PW91 predicts that zirconium silicate [F-43m, no. 216] has a calculated bandgap of 5.21 eV. When ZrSiO4 (body-centred tetragonal, I41/amd) is measured, the band gap is 6.5 eV (approximate).